Computed values

low-density amorphous structure of InGaZnO4 at 4.75 grams per cubic centimetre, O atom (bonded to 2 In and 1 Zn; 3.38 Å from the defect) at an O vacancy holding one H (charge +1; as H on metal; the missing O was bonded to 2 Ga and 1 Zn; nearest metals Zn at 2.0 Å, Ga at 2.5 Å, Ga at 3.3 Å, In at 3.6 Å and In at 3.7 Å) by DFT-r2SCAN (remark: not checked against measurements; a learned potential made the glass; includes a lasting rearrangement of the glass; without the cell's charged background, about 0.2 eV higher per unit of positive charge; with the core hole its sign may differ) -> initial-state O 1s binding-energy shift (relative to its element's mean in the defect-free film) 0.07 eV, initial-state O 1s binding-energy shift (relative to the same atom without the defect) -0.19 eV